{"formula": "Cu at the coincidence interface between Rh(111) and bilayer graphene", "case": "area per solute 0.81 nm², commensurate at 13:16 surface cells, twist angle of 13.9°, in-plane strains of -1.6% and -1.6% in the graphene", "xc": "r2SCAN+rVV10", "remark": "the same calculation in r2SCAN missed its lab check; an idealized interface, with no sites tried inside the graphene; the host has moments that may be an artifact", "Rice-Wang strengthening energy per solute atom (negative if embrittling) with the solute on the graphene fracture surface [eV]": 3.53, "work-of-separation change per unit area (solute on the graphene free surface after fracture) [J m⁻²]": 0.70}
{"formula": "Ti at the Σ3 (112)[1-10] symmetric tilt grain boundary in fcc Rh", "case": "one solute atom per 0.71 nm²", "xc": "PBEsol", "remark": "only its sign in r2SCAN was checked against measurements", "Rice-Wang change in work of separation per solute atom, solute at its most stable site on either fracture surface (negative if embrittling) [eV]": -0.20}